First-principles data

According to r2SCAN+rVV10, NiRu$_{2}$Mo [P-6m2] has an electronic density of states near the Fermi level (within about 0.2 eV) of 1.252 states/eV per atom and an average band velocity magnitude at E$_{F}$ of 3.235 10⁵ m/s.
According to vdW-DF2, ordered Rb₀.₅K₀.₅PbSb [P4mm] has an electronic density of states near the Fermi level (within about 0.2 eV) of 0.273 states/eV per atom.
At the r2SCAN+SOC level, Ir$_{2}$CaBaGe$_{6}$ [Amm2] shows an electronic density of states near the Fermi level (within about 0.2 eV) of 0.358 states/eV per atom.
At the optPBE-vdW level, Ga$_{2}$NSb [Pmc2$_{1}$] (uniaxial strain ε = +1.2% along [100]) shows an electronic density of states near the Fermi level (within about 0.2 eV) of 0.221 states/eV per atom, a strain energy of 0.636 meV per atom and a stress along the uniaxial loading direction (positive for tension) of 0.879 GPa.
According to DFT-LDA, Au$_{2}$RhTa [P4/mmm] (fixed TaRhNi$_{2}$ cell) has an electronic density of states near the Fermi level (within about 0.2 eV) of 1.133 states/eV per atom and an average band velocity magnitude at E$_{F}$ of 2.623 10⁵ m/s.
According to rev-vdW-DF2, Mo$_{4}$W$_{3}$Ta [Pmmm] (+1.5% isotropic strain within the (100) plane) has an electronic density of states near the Fermi level (within about 0.2 eV) of 0.554 states/eV per atom.
At the DFT-LDA level, Ga$_{4}$Pt$_{2}$ZrHf [Amm2] (under 8 GPa pressure) shows an electronic density of states near the Fermi level (within about 0.2 eV) of 0.365 states/eV per atom.
At the DFT (PBEsol) level, Ru$_{3}$Mo$_{2}$Ti [P4/mmm] shows an electronic density of states near the Fermi level (within about 0.2 eV) of 0.834 states/eV per atom, a G$_{Hill}$ of 108.9 GPa, a Hill Young's modulus E$_{H}$ of 288.9 GPa, an elastic stiffness c11 of 464.7 GPa, an elastic stiffness c12 of 146.2 GPa and an elastic stiffness c13 of 222.9 GPa.
According to r2SCAN meta-GGA, B19 PtMo (uniaxial strain ε = +1% along [001]) has an electronic density of states near the Fermi level (within about 0.2 eV) of 0.644 states/eV per atom, an average band velocity magnitude at E$_{F}$ of 4.083 10⁵ m/s, a strain energy of 1.792 meV per atom and a stress along the uniaxial loading direction (positive for tension) of 4.034 GPa.
At the DFT (PBEsol) level, WTiGe2 [P-6m2] shows an electronic density of states near the Fermi level (within about 0.2 eV) of 0.506 states/eV per atom, an average band velocity magnitude at E$_{F}$ of 4.379 10⁵ m/s, a G$_{Hill}$ of 82.01 GPa, a Hill Young's modulus E$_{H}$ of 211.8 GPa, an elastic stiffness c11 of 229.6 GPa and an elastic stiffness c12 of 111.3 GPa.
At the r2SCAN-L level, epsilon-Ti2N [P42/mnm] (+1.5% uniaxial strain along [110]) shows an electronic density of states near the Fermi level (within about 0.2 eV) of 0.494 states/eV per atom, a strain energy of 2.943 meV per atom and a stress along the uniaxial loading direction (positive for tension) of 5.251 GPa.
At the DFT-LDA level, LaIr5Al2 [I4/mmm] shows an electronic density of states near the Fermi level (within about 0.2 eV) of 0.550 states/eV per atom.
At the r2SCAN meta-GGA level, A15 PtTi$_{3}$ (shear strain of +1.5% between the [001] and [110] directions) shows an electronic density of states near the Fermi level (within about 0.2 eV) of 1.178 states/eV per atom, a strain energy of 0.492 meV per atom and a tangential stress of 0.741 GPa.
According to HSE06 hybrid DFT, Mo$_{4}$Ti [R-3m] has an electronic density of states near the Fermi level (within about 0.2 eV) of 0.403 states/eV per atom.
At the r2SCAN meta-GGA level, NiZn$_{2}$Ba [R-3m] shows an electronic density of states near the Fermi level (within about 0.2 eV) of 0.629 states/eV per atom, an average band velocity magnitude at E$_{F}$ of 4.706 10⁵ m/s, a Drude plasma energy ħω_p averaged over directions of 4.573 eV, a Drude plasma frequency for light polarized in the basal plane of 5.330 eV, an unscreened plasma frequency along c of 2.433 eV and a product of resistivity and electron mean free path, averaged over directions of 14.50 10⁻¹⁶ Ω m².
At the HISS level, Ag$_{3}$Ni$_{2}$ [R-3m] (fixed Pt$_{2}$Ag$_{3}$ cell) shows an electronic density of states near the Fermi level (within about 0.2 eV) of 0.258 states/eV per atom, a spin polarization near the Fermi level of -13.27 % and a largest single-site spin moment (m$_{max}$) of 1.239 μ_B.